Calculated properties

DFT-r2SCAN run on Ni2Al3 (space group P-3m1), freestanding nanowire (growth direction [10-10], diameter 0.61 nm), modeled as a periodic Al9Ni6 cell of 15 atoms finished: share of the bulk's bonds lost in the ideal cut (bonds of up to 2.91 Å) = 35 %, share of undercoordinated atoms in the ideal cut = 93 %